ωB97M-V//ωB97X-D3(BJ) gives gaseous Ag(PF3) (name: (trifluorophosphine)silver) a change in cation energy upon geometry optimization from the neutral structure of -0.54 eV and an anion energy change on optimisation from the neutral molecule's geometry of -0.30 eV.

RPBE+D4 gives Si dopant at the coincidence-site-lattice interface between Rh(111) and two stacked graphene sheets (one solute atom per 0.81 nm², matched at 13:16 surface cells, rotated by 13.9°, graphene strained by -1.6% and -1.6%) (remark: not checked against measurements; an idealized interface, with no sites tried inside the graphene) a segregation energy at the most stable site, relative to a substitutional site in bulk Rh (negative = favorable segregation) of -0.51 eV.

LAK on r2SCAN geometries gives an In atom (bonded to 5 O; 3.12 Å from the defect) at an O vacancy holding two H (charge +2; as one H on metal and a hydroxyl; the missing O was bonded to 1 In and 3 Zn; nearest metals Zn at 1.9 Å, In at 1.9 Å, Zn at 2.0 Å, Zn at 3.1 Å and Zn at 3.2 Å) in low-density a-InGaZnO4 model with ρ = 4.75 g·cm⁻³ (remark: such values missed their lab check, which had only other elements; a learned potential made the glass) a ¹¹⁵In quadrupolar coupling constant C_Q of 130 MHz.

DFT-r2SCAN gives an In atom (bonded to 6 O at 2.10 to 2.43 Å) (the lower in coupling of 2 such) in amorphous indium-gallium oxide (2:1 In:Ga) (defect-free, quenched sample 1) (remark: such values missed their lab check, which had only other elements; a learned potential made the glass) a ¹¹⁵In quadrupolar coupling constant C_Q of -263 MHz and an asymmetry ηQ of the quadrupole coupling tensor of 0.29.

r2SCAN+rVV10 predicts that a single Pd adatom on freestanding graphene with a divacancy passivated by 4 H atoms, one per edge atom (where it lands) has a Bader charge on the Pd atom of 0.16 e, a m_Hirshfeld(Pd) of 0.00 Bohr magnetons, a total magnetic moment of 0 Bohr magnetons and a minimum Pd–C separation of 2.11 angstrom.

PBEsol (partly with r2SCAN force constants) + T-matrix and Boltzmann transport predicts that the point defect Zn_i in bixbyite indium(III) oxide (Ia-3) (charge +2, no free-carrier scattering) (remark: the same calculation in r2SCAN missed its lab check on dopants that give free carriers; the defect's scattering is probably a little low; rough, as it's largely extrapolated to long waves) has a 300 K lattice thermal conductivity at a defect density of 1E21 cm-3 of 4.22 W m⁻¹ K⁻¹.

HSE06 on r2SCAN geometries predicts that a Zn atom (neighbours O at 1.90, 1.98 and 2.00 Å; nearest metal Zn at 2.80 Å; 1.89 Å from the defect) with the most spin in its sphere at an O vacancy holding one H (charge 0; as H on metal; the missing O was bonded to 1 In and 3 Zn; nearest metals Zn at 1.9 Å, Zn at 2.0 Å, In at 2.2 Å, Zn at 2.2 Å and Zn at 3.1 Å) in amorphous 5:1:6 indium-gallium-zinc oxide (remark: a learned potential made the glass; it may ionize in a larger cell; this form is never the stable one in HSE06) has a s-like net spin within the atom's PAW radius of 0.062 electrons, a p-orbital spin population in the atom's PAW sphere of 0.046 electrons and a d-orbital spin population in the atom's PAW sphere of 0.007 electrons.

r2SCAN+rVV10//rev-vdW-DF2 gives the Langmuir–Hinshelwood step cyclo[C(CH2)CHCHCHCH](a) + O(a) → cyclo[C(CH)CHCHCHCH](a) + OH(a) over Ir(211) (remark: not checked against measurements) a reaction energy with each species adsorbed separately of 0.37 eV.